Calculations on gaseous Hf(MeCp)(NMe2) (name: (dimethylamido)(methylcyclopentadienyl)hafnium) with B2GP-PLYP-D3(BJ)//ωB97X-D3(BJ) (remark: not checked against measurements; a ground state's spin is unsure) yield an ionization energy without geometry relaxation of 5.87 eV and an AIE (cation rearranges) of 5.28 eV.
With r2SCAN+rVV10, we obtain for Be/Sn co-substituted wurtzite AlN with cation-site fractions of 25% Be and 25% Sn (stress-free, one quasi-random Al24Be12Sn12N48 cell) a mass per unit volume of 4.586 g cm⁻³, an effective polar optical phonon frequency in the plane normal to c of 550 1/cm and an effective polar phonon frequency for E ∥ c of 516 1/cm.
Calculations on aniline adsorbed on bare WC(0001), ending in W (0.88 nm² cell) with transition-state theory on rev-vdW-DF2//r2SCAN+rVV10 (remark: not checked against measurements) yield an Arrhenius activation energy for molecular desorption (250 °C) of 3.13 eV, a common logarithm of k_des in s⁻¹ for the molecularly adsorbed species leaving intact at 150 °C of -17.8, a common logarithm of k_des in s⁻¹ for the molecularly adsorbed species leaving intact at 250 °C of -10.7, a common logarithm of k_des in s⁻¹ for the molecularly adsorbed species leaving intact at 350 °C of -5.9 and a common logarithm of k_des in s⁻¹ for the molecularly adsorbed species leaving intact at 450 °C of -2.4.
Calculations on the gas-phase reaction YI → Y + I with a collision-limit estimate on r2SCAN-D4//PBE0-D3(BJ) (remark: not checked against measurements) yield an upper bound on log10(k∞/s⁻¹) at 200 °C of -24.5, an upper bound on log10(k∞/s⁻¹) at 300 °C of -17.6 and an upper bound on log10(k∞/s⁻¹) at 400 °C of -12.8.
Calculations on an In atom (with a share of the trapped electrons; neighbours O at 2.09, 2.14, 2.17 and 2.37 Å; nearest metal Ga at 2.91 Å; 1.74 Å from the defect) at an O vacancy (charge 0; the missing O was bonded to 1 In and 2 Ga; nearest metals In at 1.7 Å, Ga at 1.8 Å, Ga at 2.5 Å, Ga at 3.3 Å and In at 3.4 Å) in amorphous In-Ga oxide (In:Ga = 2:1) with r2SCAN ΔSCF (remark: not checked against measurements; a learned potential made the glass; includes a lasting rearrangement of the glass) yield an indium 3d core-level binding energy minus its mean value in the film without defects of -0.21 eV.
With r2SCAN+rVV10, we obtain for a loss peak (mostly the bend of NH bonded to two Si) in the infrared difference spectrum (after less before, reacting groups only, field normal to the surface, 20 cm-1 line width) of the step N-H* + Hf(NEtMe)4 → N-Hf(NEtMe)3* + HNEtMe on β-Si₃N₄(0001) (NH₂: 6.0 nm⁻², NH: 6.0 nm⁻²) (1.5 nm² cell) (remark: such values missed their lab check in r2SCAN+rVV10; the product may have lower forms) a harmonic normal-mode frequency of 1220 1/cm.
With r2SCAN meta-GGA, we obtain for diffusion of the Al self-interstitial along the coincidence interface of IrAl(110) with Ta-terminated WC-type TaN(0001) (matched at 9:16 surface cells, rotated by 5.9°, TaN strained by -0.4% and -4.2%) (remark: this method missed its lab check; an idealized interface) an energy change on moving the defect from bulk IrAl to the boundary (negative if energetically favourable) of -4.11 eV.
Calculations on an In atom (bonded to 5 O; 3.90 Å from the defect) at an O vacancy (charge +2; the missing O was bonded to 1 In and 2 Ga; nearest metals Ga at 1.9 Å, Ga at 2.0 Å, In at 2.4 Å, Ga at 3.3 Å and Ga at 3.5 Å) in low-density a-InGaZnO₄ (ρ = 4.75 g/cm³) with r2SCAN meta-GGA (remark: not checked against measurements; a learned potential made the glass; without the cell's charged background, about 0.2 eV higher per unit of positive charge; with the core hole its sign may differ) yield an In 1s BE shift (initial state only) vs. mean In BE of the defect-free film of -0.18 eV and a ΔEB(In 1s, initial state) with respect to the same site in the defect-free cell of 0.19 eV.